{"compound": "amorphous InGaZnO4", "system": "O atom (bonded to 1 In, 1 Ga and 2 Zn; 3.46 Å from the defect) at an O vacancy holding one H (charge -1; as H on metal; the missing O was bonded to 2 In and 1 Zn; nearest metals In at 1.8 Å, In at 1.9 Å, Zn at 2.2 Å, Ga at 2.8 Å and Ga at 3.0 Å)", "method": "HSE06 on r²SCAN geometries", "remark": "such values missed their lab check; a learned potential made the glass; the structure isn't a minimum in HSE06; it may ionize in a larger cell; metals trap two of the electrons, and in HSE06 such forms are almost never as stable as charge +1", "quadrupole coupling C_Q of ¹⁷O [MHz]": 2.70}
{"compound": "cubic HfN", "space_group": "Fm-3m", "system": "Cu replacing Hf at the metal-centered coherent twin boundary (cations on the twin plane), (111),", "method": "PBEsol on r²SCAN geometries", "remark": "not checked against measurements; the reference site may not be converged; a lower structure may be missing", "segregation energy (on the site nearest the fault plane, negative if bound) [eV]": 0.692, "segregation energy (on the lowest site near the fault, negative if bound) [eV]": 0.073}
{"compound": "amorphous indium-gallium oxide (1:2 In:Ga)", "system": "In atom (with a share of the trapped electrons; neighbours O at 2.10, 2.38 and 2.54 Å; nearest metal Ga at 3.04 Å; 2.52 Å from the defect) at an O vacancy holding one H (charge -1; as H on metal; the missing O was bonded to 1 In and 3 Ga; nearest metals Ga at 1.7 Å, Ga at 1.9 Å, Ga at 2.2 Å, In at 2.5 Å and Ga at 3.4 Å)", "method": "r2SCAN", "remark": "not checked against measurements; a learned potential made the glass; it may ionize in a larger cell; metals trap two of the electrons, and in HSE06 such forms are almost never as stable as charge +1; without the cell's charged background, about 0.2 eV higher per unit of positive charge; with the core hole its sign may differ", "initial-state In 1s binding-energy shift (relative to its element's mean in the defect-free film) [eV]": -0.23, "initial-state In 1s binding-energy shift (relative to the same atom without the defect) [eV]": -0.37}
{"compound": "carbon-doped polar orthorhombic HfO2 (space group Pca2_1), C on 3.12% of anion sites, compensating V_O on 3.12% of O sites", "system": "relaxed lattice, Hf32C2O60 simulation cell", "method": "r²SCAN+rVV10", "density [g/cm³]": 10.508, "effective polar phonon frequency [cm-1]": 306}
{"compound": "amorphous gallium-zinc oxide (1:1 Ga:Zn)", "system": "O atom (bonded to 3 Ga; 2.82 Å from the defect) at interstitial H (charge -1; as a hydroxyl; nearest metals Ga at 2.3 Å, Zn at 2.4 Å, Zn at 2.6 Å, Zn at 2.7 Å and Zn at 2.9 Å)", "method": "r2SCAN", "remark": "such values missed their lab check; a learned potential made the glass; metals trap two of the electrons", "quadrupole coupling C_Q of ¹⁷O [MHz]": 6.11, "field-gradient asymmetry η": 0.27}
{"compound": "SiO2-covered 4H-SiC(11-20)", "system": "C atom (bonded to 1 O at 1.46 Å and 3 Si at 1.82 to 1.93 Å; 2.6 Å from the defect's centre; 0.8 Å into the 4H-SiC from the interface) at N on C's site with added H (charge +2; 0.5 Å into the 4H-SiC from the interface) in a stack", "method": "PBEsol ΔSCF on HSE06 geometries", "remark": "atoms' shifts narrowly missed their lab check; one small model of the interface", "core-level C 1s binding-energy shift (relative to the same atom without the defect) [eV]": 1.30, "initial-state part of the C 1s shift (relative to the same atom without the defect) [eV]": 1.33, "final-state (screening) part of the C 1s shift (relative to the same atom without the defect) [eV]": -0.03}
{"compound": "amorphous In-Zn oxide (In:Zn = 1:3)", "system": "O atom (bonded to 1 In and 3 Zn; 2.56 Å from the defect) at an O vacancy holding one H (charge -1; as H on metal; the missing O was bonded to 1 In and 3 Zn; nearest metals Zn at 1.5 Å, Zn at 1.9 Å, In at 2.2 Å, Zn at 2.7 Å and Zn at 2.9 Å)", "method": "LAK on r²SCAN geometries", "remark": "such values missed their lab check; a learned potential made the glass; it may ionize in a larger cell; metals trap two of the electrons, and in HSE06 such forms are almost never as stable as charge +1", "quadrupole coupling C_Q of ¹⁷O [MHz]": 1.85}
{"compound": "a-MgSiO3", "system": "reaction Si-O + HBr → Si-Br + H-O of one molecule with one Si-O bond, minimum over the sampled bonds of this type", "method": "rev-vdW-DF2 on r²SCAN+rVV10 geometries", "remark": "barely checked against measurements; a learned potential made the glass; probably about 0.2 eV too low, to judge by coupled cluster on molecules; the search is unsure in glasses with a metal; the molecule may have easier ways to react; a higher saddle may lie on the way", "transition-state energy (relative to the free gas and the empty glass) [eV]": 1.21}
{"compound": "monoclinic HfO2", "system": "F at the O position next to Si at the Hf position, charge 0, spin 1/2, on the O site with 3 Hf at a mean 2.08 Å, about C1 symmetry, nucleus: F with 2 Hf at 2.07 to 2.19 Å, part of the defect, 2.54 Å from the atom with the most spin", "method": "r²SCAN on HSE06 geometries", "remark": "in a test radical the isotropic part was over 25% off the all-electron value", "isotropic ¹⁹F hyperfine coupling a [MHz]": 361, "axial ¹⁹F hyperfine coupling b (A∥ = a + 2b) [MHz]": 36.7}
{"compound": "gas-phase dissociation BPhCl2⁺ → BPhCl + Cl⁺", "method": "ωB97M-V//ωB97X-D3(BJ)", "remark": "not checked against measurements", "dissociation energy at 0 K [eV]": 9.09}
{"compound": "O vacancy near the SiO2/strained-Si0.5Ge0.5(001) interface, strain set by Si", "system": "5.7 Å into the amorphous SiO2 from interface 1, total charge 0, reaction: Si-Si + HF → Si-F + H-Si", "method": "RPBE", "remark": "one path at one site in one model; not checked against measurements", "energy of the transition state relative to the neutral site alone and HF in the gas [eV]": 1.88, "energy of the final state relative to the neutral site alone and HF in the gas [eV]": -1.16}
{"compound": "bcc Mo symmetric tilt Σ9 (114)/[1-10] GB with Na solute", "system": "area per solute atom of 0.84 nm²", "method": "r2SCAN", "remark": "not checked against measurements", "free-surface segregation energy from a substitutional site in bulk Mo (negative if bound) (solute at its most stable site on either fracture surface) [eV]": -4.23}
{"compound": "the gas-phase dissociative electron attachment e⁻ + ZnCpCl → ZnCp + Cl⁻", "method": "CCSD(T)//ωB97X-D3(BJ)", "remark": "not checked against measurements", "thermochemical threshold energy at 0 K [eV]": 0.88}
{"compound": "a shorted capacitor of polar (Pca21) ZrO2 (111) between Ru(0001) electrodes", "system": "8 cation planes thick, hcp Ru strained to fit the film, abrupt single-domain model, polarization counted from cubic fluorite", "method": "r²SCAN+rVV10", "remark": "this method missed its lab check; includes any change in the interface's bonding", "change in the electron barrier on polarization switching (pointing away from the electrode minus toward it) [eV]": -0.26, "effective screening length [Å]": -0.033}
{"compound": "V2AlC", "space_group": "P63/mmc", "system": "MAX-phase structure, in tension along [0001], other stresses relaxed", "method": "PBEsol", "remark": "not checked against measurements", "engineering tensile strain at the peak stress [%]": 20}
{"compound": "wurtzite GaN", "space_group": "P63mc", "system": "As on N's site next to Fe on Ga's site, charge -1, spin 2, about C1 symmetry, nucleus: Ga with 4 N at 1.91 to 1.96 Å, 3.15 Å from the atom with the most spin, mean of 2 alike", "method": "DD-PBE0 on HSE06 geometries", "quadrupole coupling eQVzz/h of ⁶⁹Ga [MHz]": -13.1, "net spin on the atom (in its Voronoi cell) [electrons]": 0.008}